Calculated properties

formula; space group; case; functional; remark; result
RbCaCl3; P4/mbm; -; BEEF-vdW; -; calculated lowest direct band-gap energy E_dir 5.547 eV
tetragonal AgAl3In2Se8; P-4; -; GW (G0W0 from HSE06); -; "onset of the high-absorption region (α ≥ 10/μm) 3.817 eV; reflectivity at 589 nm 18.50 %; real part of the complex refractive index at 589 nm 2.510; imaginary refractive index (589 nm) 0.000; real part of the complex refractive index at 193 nm 2.587; imaginary refractive index (193 nm) 1.572"
tetragonal SrCu2S2; I4/mmm; -; PET-OMAD-S (machine-learned potential); -; volume per atom 17.2 Å3/atom
tetragonal ZrPdAg; I4mm; -; rMS-RPBEl; -; formation energy -0.52 eV/atom
orthorhombic ordered In0.5Ga0.5P0.5Sb0.5; P222_1; +3% biaxial strain in the (001) plane; r²SCAN; -; "a-axis length 6.195 Å; b-axis length 6.217 Å; length of lattice vector c 5.807 Å; mass per unit volume 5.009 g/cm^3; average distance from each atom to its closest neighbor 2.554 Å; shortest Sb nearest-neighbour distance 2.669 Å"
orthorhombic C2N2S2Se; Pnma; at 1 GPa; r²SCAN+D4; -; harmonic mean of the directional hole effective masses 1.980 m_e
CuP2VS6; P2/c; -; BEEF-vdW; not the ground state; calculated Eg 0.00 eV
hcp Ru; P6_3/mmc; +1.6% biaxial strain in the (0001) plane; EAM (force field); -; minimum optical phonon frequency ω_min at the Γ point (imaginary modes negative) 188.8 cm⁻¹